DFT results

| compound | symmetry | functional | ΔH_mix relative to Si5CGe4 (I-4) and Sn5CGe4 (I-4) [meV/atom] |
|---|---|---|---|
| SnSi4CGe4 | P1, #1 | DFT-PBEsol | 7.774 |